Simulation summary

compound	symmetry	theory	result
monoclinic PuPO4	#14	r2SCAN	Pu RMS displacement per axis at 298 K 0.069 Å; P RMS displacement per axis at 298 K 0.065 Å; O RMS displacement per axis at 298 K 0.091 Å
rhombohedral Ca2YSbO6	#148	r2SCAN	Ca RMS displacement per axis at 298 K 0.092 Å; Y RMS displacement per axis at 298 K 0.063 Å; Sb RMS displacement per axis at 298 K 0.054 Å; O RMS displacement per axis at 298 K 0.091 Å
LiErGe	P-62m	r2SCAN	Li RMS displacement per axis at 298 K 0.109 Å; Er RMS displacement per axis at 298 K 0.081 Å; Ge RMS displacement per axis at 298 K 0.081 Å
monoclinic Na2CrCl4	#14	r2SCAN+U	Na RMS displacement per axis at 298 K 0.173 Å; Cr RMS displacement per axis at 298 K 0.129 Å; Cl RMS displacement per axis at 298 K 0.139 Å
tetragonal BaInAlTe4	#125	r2SCAN+rVV10	Ba RMS displacement per axis at 298 K 0.136 Å; In RMS displacement per axis at 298 K 0.129 Å; Al RMS displacement per axis at 298 K 0.122 Å; Te RMS displacement per axis at 298 K 0.125 Å
Cu2MgO4	I41/a	r2SCAN	Cu RMS displacement per axis at 298 K 0.062 Å; Mg RMS displacement per axis at 298 K 0.096 Å; O RMS displacement per axis at 298 K 0.076 Å
CsSc5S8	C2/m	r2SCAN	Cs RMS displacement per axis at 298 K 0.168 Å; Sc RMS displacement per axis at 298 K 0.091 Å; S RMS displacement per axis at 298 K 0.090 Å
monoclinic Ca6TeSe5	#12	r2SCAN+rVV10	Ca RMS displacement per axis at 298 K 0.098 Å; Te RMS displacement per axis at 298 K 0.090 Å; Se RMS displacement per axis at 298 K 0.092 Å